Simulation summary

crystal  case  functional  minimum Ir(ads)-Ir(surf) bond distance [Å]  d_min(C–Ir), adsorbate C to surface Ir [Å]  d_max(Ir-C) within the adsorbate [Å]  d_max(C-C) within the adsorbate [Å]
Ir(C2H4)2Cp adsorbed on Ir(211) precovered with 7.7 NH per nm²  1.82 nm² cell  rev-vdW-DF2  2.57  2.13  2.21  1.52